Formula  Symmetry  System  Functional  Remark  Result
tantalum niobium vanadium nitride (TaNb2V2N5)  R3m  -  r²SCAN+rVV10  doubtful: it includes the strain energy of another functional's geometry  E_form -1.1 eV per atom
indium gallium aluminum phosphide (InGa2Al2P5)  Cm  -  r2SCAN meta-GGA  -  calculated density 3.606 g/cc; average distance from each atom to its closest neighbor 2.379 angstrom; lattice constant a 12.99 angstrom; lattice parameter b 3.920 angstrom; c-axis length 9.614 angstrom; β angle of the conventional unit cell 119.4 deg
beta-BiI  -  -  r²SCAN+D4  -  orientationally averaged effective hole mass (harmonic average) 0.529 mₑ
strontium lead nickel oxide (SrPbNi4O6)  Cmmm  -  DFT (PBE)  -  calculated band gap 0.0 eV
indium sulfide (InS)  -  nanosheet, on the lattice of InSe  DFT (PBEsol)  -  IP 6.2 eV
SnSe2  Pa-3  -  r²SCAN+rVV10  doubtful: it includes the strain energy of another functional's geometry  energy difference ΔE with respect to the octahedral 1T phase 238.1 meV atom⁻¹
BaZrSi3O9  P-6c2  on the lattice of BaTiSi3O9  DFT (PBE)  -  orientationally averaged effective hole mass (harmonic average) 2.901 mₑ
collapsed tetragonal LaFe2As2  -  -  DFT (PBEsol)  -  DOS within ~0.2 eV of EF 0.727 states/eV per atom; GH 63.27 GPa; Hill-averaged Young's modulus 160.4 GPa; elastic modulus C11 246.1 GPa; elastic modulus C12 87.54 GPa; elastic modulus C13 96.23 GPa
In4P3N  P-43m  -  optB88-vdW  doubtful  DOS within ~0.2 eV of EF 0.035 states/eV per atom
rock salt ScSb  Fm-3m  -1% uniaxial strain along [001]  DFT-LDA  -  calculated density 5.861 g/cc; average distance from each atom to its closest neighbor 2.848 angstrom; d_min(Sb–first shell) 2.848 angstrom; longest Sb bond length in the first coordination shell 2.880 angstrom; mean strain normal to the load axis 0.117 %
HfSiN2O  Cm  -  mBJ  -  orientationally averaged effective hole mass (harmonic average) 3.040 mₑ
Al2NP  Cm  on the lattice of Ga2NP  PBEsol+D3  doubtful: the gap is so narrow that the bands may be crossed or inverted  calculated band gap 0.1 eV